Simulation summary

β-Si3N4(0001) termination carrying 6.0 NH2 + 6.0 NH per nm², surface N atom (bonded to 2 Si, and to Hf of the adsorbate; 1.4 Å below the adsorbate-free surface's top heavy atom) beside the adsorbed product of the step N-H* + HfCl4 → N-HfCl3* + HCl, areal coverage of 0.67 per square nanometer; r2SCAN+rVV10 (remark: the product may have lower forms); d_min(N–Si): 1.70 Å; N-Si bond length (max): 1.71 Å; N–Hf(ads) bond length: 2.10 Å